First-principles data

Sn2CO6 [C222] (at 3 GPa) was studied in HSE06@PBE, where its calculated Eg (direct) equals 3.477 eV.

trigonal Al3As2Sb [P3m1] was studied in HSE06, where its calculated Eg (direct) equals 1.400 eV.